1. aqueous conversion of [Co(NH3)(H2O)5]²⁺ (octahedral, quartet) to [Co(NH3)(H2O)4]²⁺ (trigonal bipyramidal, quartet), balanced with H2O(l): LC-ωPBE-D3(BJ)/SMD//B3LYP-D4 with no outer waters (remark: not checked against measurements) change in standard Gibbs free energy at 25 °C 13.1 kJ/mol
2. aqueous conversion of [Co(C3H4N2)(H2O)5]²⁺ (octahedral, quartet, ligand bound by 1 ring N, protonated at ring N) to [Co(C3H4N2)(H2O)4]²⁺ (trigonal bipyramidal, quartet, ligand bound by 1 ring N, protonated at ring N), balanced by liquid water; ligand, in any protonation state: imidazole: ωB97M-V/SMD//B3LYP-D4 with no outer waters (remark: not checked against measurements) change in standard Gibbs free energy at 25 °C 22.6 kJ/mol
3. aqueous conversion of [Cu(NH3)(H2O)2]⁺ (T-shaped, singlet) to [Cu(NH3)(H2O)3]⁺ (seesaw, singlet), balanced with H2O(l): ωB97M-V/SMD//B3LYP-D4 with 12 explicit outer waters and a learned potential's vibrations (remark: not checked against measurements; unsure by about 10 kJ/mol) change in standard Gibbs free energy at 25 °C 13.0 kJ/mol
4. the aqueous conversion of [VO(O2)(OH)(H2O)3] (distorted pentagonal bipyramidal, singlet, ligand bound by 2 O) to [VO(O2)(OH)(H2O)2] (trigonal prismatic, singlet, ligand bound by 2 O), balanced by liquid water; ligand, in any protonation state: peroxide: ωB97M-V/SMD//B3LYP-D4 with no outer waters (remark: not checked against measurements) change in standard Gibbs free energy at 25 °C -20.4 kJ/mol
5. the aqueous conversion of [Co(C6H6O7)(H2O)3] (octahedral, quartet, ligand bound by 1 alcohol OH and 2 carboxyl O, protonated at carboxyl O and coordinated alcohol O) to [Co(C6H6O7)(H2O)5] (octahedral, quartet, ligand bound by 1 carboxyl O, protonated at alcohol O and carboxyl O), balanced by liquid water; ligand, in any protonation state: citrate: ωB97M-V/SMD//B3LYP-D4 with no outer waters (remark: not checked against measurements) change in standard Gibbs free energy at 25 °C 19.1 kJ/mol
6. aqueous conversion of [Ni(H3SiO4)2(H2O)4] (octahedral, triplet, ligand bound by 1 O and 1 OH, protonated at O ×5 and coordinated O) to [Ni(H3SiO4)2(H2O)3] (square pyramidal, triplet, ligand bound by 2 O, protonated at O ×6), balanced by liquid water; ligand, in any protonation state: silicate: r2SCAN-D4/SMD//B3LYP-D4 with no outer waters (remark: not checked against measurements) change in standard Gibbs free energy at 25 °C 19.5 kJ/mol
7. aqueous conversion of [Cu(C2O4)(OH)]²⁻ (linear, singlet, ligand bound by 1 carboxyl O) to [Cu(C2O4)(OH)]²⁻ (T-shaped, singlet, ligand bound by 2 carboxyl O), ligand, in any protonation state: oxalate: PBE0-D3(BJ)/SMD//B3LYP-D4 with no outer waters (remark: not checked against measurements) change in standard Gibbs free energy at 25 °C 5.2 kJ/mol
8. aqueous conversion of [CoF(OH)(H2O)4] (octahedral, quartet) to [CoF(OH)(H2O)2] (tetrahedral, quartet), balanced with H2O(l): LC-ωPBE-D3(BJ)/SMD//B3LYP-D4 with no outer waters (remark: not checked against measurements) change in standard Gibbs free energy at 25 °C -17.0 kJ/mol
9. aqueous conversion of [Cd(NH2OH)2(H2O)5]²⁺ (capped trigonal prismatic, singlet, ligand bound by 1 O on N and 1 amine N, protonated at O on N and amine N) to [Cd(NH2OH)2(H2O)4]²⁺ (octahedral, singlet, ligand bound by 2 amine N, protonated at O on N ×2), balanced by liquid water; ligand, in any protonation state: hydroxylamine: ωB97M-V/SMD//B3LYP-D4 with 12 explicit outer waters and a learned potential's vibrations (remark: not checked against measurements; unsure by about 10 kJ/mol) change in standard Gibbs free energy at 25 °C 7.0 kJ/mol
10. aqueous conversion of [As(C6H4O2)(OH)] (trigonal pyramidal, singlet, ligand bound by 2 phenolic O) to [As(C6H5O2)(OH)2] (trigonal pyramidal, singlet, ligand bound by 1 phenolic O, protonated at phenolic O), balanced by liquid water; ligand, in any protonation state: catecholate: r2SCAN-D4/SMD//B3LYP-D4 with no outer waters (remark: not checked against measurements) change in standard Gibbs free energy at 25 °C 19.9 kJ/mol
11. aqueous conversion of [Co(C2H4NO2)(OH)(H2O)3] (octahedral, quartet, ligand bound by 1 amine N and 1 carboxyl O) to [Co(C2H4NO2)(OH)(H2O)] (tetrahedral, quartet, ligand bound by 1 amine N and 1 carboxyl O), balanced by liquid water; ligand, in any protonation state: glycinate: ωB97M-V/SMD//B3LYP-D4 with no outer waters (remark: not checked against measurements) change in standard Gibbs free energy at 25 °C 2.6 kJ/mol
12. coordination change in water from six-coordinate octahedral [AlF2(OH)(H2O)3] to five-coordinate trigonal bipyramidal [AlF2(OH)(H2O)2] (both in the singlet state), balanced with H2O(l): r2SCAN-D4/SMD//B3LYP-D4 with no outer waters (remark: not checked against measurements) change in standard Gibbs free energy at 25 °C -8.0 kJ/mol
13. the aqueous conversion of [TiO(C3H2O4)(H2O)3] (distorted octahedral, singlet, ligand bound by 2 carboxyl O) to [Ti(C3H2O4)(OH)2(H2O)2] (octahedral, singlet, ligand bound by 2 carboxyl O), balanced by liquid water; ligand, in any protonation state: malonate: r2SCAN-D4/SMD//B3LYP-D4 with no outer waters (remark: not checked against measurements) change in standard Gibbs free energy at 25 °C -12.9 kJ/mol
14. aqueous conversion of [Fe(C3H4N2)(OH)(H2O)4]⁺ (octahedral, quintet, ligand bound by 1 ring N, protonated at ring N) to [Fe(C3H4N2)(OH)(H2O)3]⁺ (trigonal bipyramidal, quintet, ligand bound by 1 ring N, protonated at ring N), balanced by liquid water; ligand, in any protonation state: pyrazole: LC-ωPBE-D3(BJ)/SMD//B3LYP-D4 with no outer waters (remark: not checked against measurements) change in standard Gibbs free energy at 25 °C -1.2 kJ/mol
15. aqueous conversion of [WO(O2)2(H2O)2] (distorted pentagonal bipyramidal, singlet, ligand bound by 4 O) to [WO(O2)2(H2O)] (pentagonal pyramidal, singlet, ligand bound by 4 O), balanced by liquid water; ligand, in any protonation state: peroxide: ωB97M-V/SMD//B3LYP-D4 with no outer waters (remark: not checked against measurements) change in standard Gibbs free energy at 25 °C 15.1 kJ/mol
16. aqueous conversion of [Zn(HO2)2(H2O)3] (trigonal bipyramidal, singlet, ligand bound by 2 O, protonated at O ×2) to [Zn(HO2)(H2O2)(OH)(H2O)2] (trigonal bipyramidal, singlet, ligand bound by 1 O and 1 OH, protonated at O ×2 and coordinated O), balanced by liquid water; ligand, in any protonation state: peroxide: ωB97M-V/SMD//B3LYP-D4 with 12 explicit outer waters and a learned potential's vibrations (remark: not checked against measurements; unsure by about 10 kJ/mol) change in standard Gibbs free energy at 25 °C 6.0 kJ/mol
17. the aqueous conversion of [Co(NO3)(OH)(H2O)4] (octahedral, quartet, ligand bound by 1 O) to [Co(NO3)(OH)(H2O)2] (trigonal bipyramidal, quartet, ligand bound by 2 O), balanced by liquid water; ligand, in any protonation state: nitrate: r2SCAN-D4/SMD//B3LYP-D4 with no outer waters (remark: not checked against measurements) change in standard Gibbs free energy at 25 °C -3.2 kJ/mol
18. the aqueous conversion of [Ru(C2H3O2)2(H2O)4]⁺ (octahedral, doublet, ligand bound by 2 carboxyl O) to [Ru(C2H3O2)(C2H4O2)(OH)(H2O)3]⁺ (octahedral, doublet, ligand bound by 2 carboxyl O, protonated at carboxyl O), balanced by liquid water; ligand, in any protonation state: acetate: r2SCAN-D4/SMD//B3LYP-D4 with no outer waters (remark: not checked against measurements) change in standard Gibbs free energy at 25 °C -2.0 kJ/mol
19. aqueous conversion of [Fe(C3H7NO2)(OH)(H2O)4]²⁺ (octahedral, sextet, ligand bound by 1 carboxyl O, protonated at amine N) to [Fe(C3H6NO2)(H2O)4]²⁺ (octahedral, sextet, ligand bound by 1 amine N and 1 carboxyl O), balanced by liquid water; ligand, in any protonation state: L-alaninate: ωB97M-V/SMD//B3LYP-D4 with no outer waters (remark: not checked against measurements) change in standard Gibbs free energy at 25 °C 8.2 kJ/mol
20. the aqueous conversion of [Co(C4H5NO4)(H2O)3] (octahedral, quartet, ligand bound by 1 amine N and 2 carboxyl O) to [Co(C4H5NO4)(H2O)2] (trigonal bipyramidal, quartet, ligand bound by 1 amine N and 2 carboxyl O), balanced by liquid water; ligand, in any protonation state: iminodiacetate: r2SCAN-D4/SMD//B3LYP-D4 with no outer waters (remark: not checked against measurements) change in standard Gibbs free energy at 25 °C 9.1 kJ/mol
21. aqueous conversion of [Pb(C2H3N3)(H2O)5]²⁺ (pentagonal pyramidal, singlet, ligand bound by 1 ring N, protonated at ring N) to [Pb(C2H3N3)(H2O)4]²⁺ (square pyramidal, singlet, ligand bound by 1 ring N, protonated at ring N), balanced by liquid water; ligand, in any protonation state: 1,2,4-triazole: ωB97M-V/SMD//B3LYP-D4 with 12 explicit outer waters and a learned potential's vibrations (remark: not checked against measurements; unsure by about 10 kJ/mol) change in standard Gibbs free energy at 25 °C 9.0 kJ/mol
22. aqueous conversion of [Sr(C6H5O7)(H2O)5]⁻ (dodecahedral, singlet, ligand bound by 1 alcohol OH and 2 carboxyl O, protonated at coordinated alcohol O) to [Sr(C6H5O7)(H2O)6]⁻ (square antiprismatic, singlet, ligand bound by 2 carboxyl O, protonated at alcohol O), balanced by liquid water; ligand, in any protonation state: citrate: PBE0-D3(BJ)/SMD//B3LYP-D4 with no outer waters (remark: not checked against measurements) change in standard Gibbs free energy at 25 °C 15.1 kJ/mol
23. aqueous conversion of [Cu(C3H4N2)(H2O)3]⁺ (roughly seesaw, singlet, ligand bound by 1 ring N, protonated at ring N) to [Cu(C3H4N2)(H2O)]⁺ (linear, singlet, ligand bound by 1 ring N, protonated at ring N), balanced by liquid water; ligand, in any protonation state: pyrazole: r2SCAN-D4/SMD//B3LYP-D4 with no outer waters (remark: not checked against measurements) change in standard Gibbs free energy at 25 °C -1.5 kJ/mol
24. aqueous conversion of [BiCl2(H2O)6]⁺ (dodecahedral, singlet) to [BiCl2(H2O)3]⁺ (square pyramidal, singlet), balanced with H2O(l): PBE0-D3(BJ)/SMD//B3LYP-D4 with no outer waters (remark: not checked against measurements) change in standard Gibbs free energy at 25 °C -8.8 kJ/mol
25. the aqueous conversion of [NbO(HPO4)(OH)2(H2O)]⁻ (distorted octahedral, singlet, ligand bound by 2 phosphoryl O, protonated at phosphoryl O) to [NbO(HPO4)(OH)2]⁻ (square pyramidal, singlet, ligand bound by 2 phosphoryl O, protonated at phosphoryl O), balanced by liquid water; ligand, in any protonation state: phosphate: PBE0-D3(BJ)/SMD//B3LYP-D4 with no outer waters (remark: not checked against measurements) change in standard Gibbs free energy at 25 °C -0.9 kJ/mol
26. the aqueous conversion of [Sc(NH3)(H2O)7]³⁺ (square antiprismatic, singlet) to [Sc(NH3)(H2O)6]³⁺ (capped octahedral, singlet), balanced by liquid water: ωB97M-V/SMD//B3LYP-D4 with 12 explicit outer waters and a learned potential's vibrations (remark: not checked against measurements; unsure by about 10 kJ/mol) change in standard Gibbs free energy at 25 °C 11.0 kJ/mol
27. aqueous conversion of [Ce(O2)(H2O)6]²⁺ (distorted dodecahedral, singlet, ligand bound by 2 O) to [Ce(O2)(H2O)7]²⁺ (tricapped trigonal prismatic, singlet, ligand bound by 2 O), balanced by liquid water; ligand, in any protonation state: peroxide: ωB97M-V/SMD//B3LYP-D4 with no outer waters (remark: not checked against measurements; a structure keeps a stray imaginary mode) change in standard Gibbs free energy at 25 °C 4.0 kJ/mol
28. the aqueous conversion of [In(C3H4N2)(H2O)5]³⁺ (octahedral, singlet, ligand bound by 1 ring N, protonated at ring N) to [In(C3H4N2)(H2O)6]³⁺ (pentagonal bipyramidal, singlet, ligand bound by 1 ring N, protonated at ring N), balanced by liquid water; ligand, in any protonation state: pyrazole: ωB97M-V/SMD//B3LYP-D4 with no outer waters (remark: not checked against measurements; a structure keeps a stray imaginary mode) change in standard Gibbs free energy at 25 °C 17.2 kJ/mol
29. aqueous conversion of [Ba(C2H3O2)(H2O)7]⁺ (distorted dodecahedral, singlet, ligand bound by 1 carboxyl O) to [Ba(C2H3O2)(H2O)8]⁺ (capped square antiprismatic, singlet, ligand bound by 1 carboxyl O), balanced by liquid water; ligand, in any protonation state: acetate: r2SCAN-D4/SMD//B3LYP-D4 with no outer waters (remark: not checked against measurements) change in standard Gibbs free energy at 25 °C 7.7 kJ/mol
30. aqueous conversion of [Ta(HPO4)(OH)3(H2O)2] (distorted octahedral, singlet, ligand bound by 1 phosphoryl O, protonated at phosphoryl O) to [Ta(H2PO4)(OH)4(H2O)] (octahedral, singlet, ligand bound by 1 phosphoryl O, protonated at phosphoryl O ×2), balanced by liquid water; ligand, in any protonation state: phosphate: r2SCAN-D4/SMD//B3LYP-D4 with no outer waters (remark: not checked against measurements) change in standard Gibbs free energy at 25 °C -3.5 kJ/mol
31. aqueous conversion of [Co(HO2)2(H2O)3] (trigonal bipyramidal, quartet, ligand bound by 2 O, protonated at O ×2) to [Co(HO2)2(H2O)2] (tetrahedral, quartet, ligand bound by 2 O, protonated at O ×2), balanced by liquid water; ligand, in any protonation state: peroxide: ωB97M-V/SMD//B3LYP-D4 with no outer waters (remark: not checked against measurements) change in standard Gibbs free energy at 25 °C 9.3 kJ/mol
32. the aqueous conversion of [Ta(NH2O)(OH)4(H2O)] (distorted pentagonal bipyramidal, singlet, ligand bound by 1 O on N and 1 amine N) to [Ta(NH2OH)(OH)5] (octahedral, singlet, ligand bound by 1 amine N, protonated at O on N), balanced by liquid water; ligand, in any protonation state: hydroxylamine: ωB97M-V/SMD//B3LYP-D4 with no outer waters (remark: not checked against measurements) change in standard Gibbs free energy at 25 °C 14.7 kJ/mol